crystal, symmetry, system, method, remark, result
B8PAs6Sb, Cm, "neutral B vacancy defect (Vac_B) (site 4 of 8), 32-atom supercell, referenced to the pure elements", PBEsol, -, formation energy 1.19 eV
Bi2S2Te, R3m, -, mTASK, -, harmonic average of the effective mass of holes over crystal directions 1.119 mₑ
(100) ordered Ga0.6Al0.4P0.8Sb0.2 surface, Imm2, 7.9 Å thick film, BLYP, -, theoretical band gap Eg 0.72 eV
Ca3Pd2, P4/mbm, "neutral Ca vacancy defect (Vac_Ca) (4-fold site), calculated in a cell of 30 atoms", r2SCAN, -, mean outward NN displacement Δr around the defect 0.193 Å; greatest distance moved by any host atom 0.199 Å
(001) ordered Ta0.8Nb0.2 surface, I4/m, 6.6 Å thick film, HISS, -, theoretical band gap Eg 0.00 eV
MgLaGa2Al, I-4m2, "(100) surface, 8.6 Å film", r²SCAN+SOC, -, density of states N(E) averaged over approximately EF ± 0.2 eV 0.534 states/eV per atom
ordered Mg0.5Cd0.5Te, P4/mmm, -, RPA@r²SCAN, -, "energy of mixing ΔE_mix (reference states: CdTe and MgTe, both in space group Fm-3m) 18.26 meV/atom"
MoSSe, Pnnm, "free-standing 2D crystal, 1-layer", rVV10, -, cleaving energy 0.46 J m-2
(100) MnFe7 surface, Cmmm, 5.6 Å thick film, HSE06, -, work function φ 3.50 eV
VW2CN2, P-6m2, "neutral vanadium vacancy defect (Va_V), 24-atom supercell, referenced to the pure elements", r²SCAN+rVV10, doubtful: it includes the strain energy of another functional's geometry, formation energy 2.98 eV
ordered Cd0.75Zn0.25S0.75Te0.25, P3m1, "Au-for-Zn substitution (Au_Zn), 1 out of 4", TASK, "doubtful: the moment doesn't fit the electron count, so bands are partly filled on this k-mesh", net spin magnetisation per cell 0.556 Bohr magnetons; largest local spin magnetic moment μ_spin 0.079 Bohr magnetons
FeCoPd2, I4/mmm, "neutral Fe vacancy, 32-atom cell", PBEsol, -, density of states N(E) averaged over approximately EF ± 0.4 eV 0.925 states/eV per atom; spin polarization P close to the Fermi level -61.01 %; net spin magnetisation per cell 40.78 Bohr magnetons; largest local spin magnetic moment μ_spin 3.044 Bohr magnetons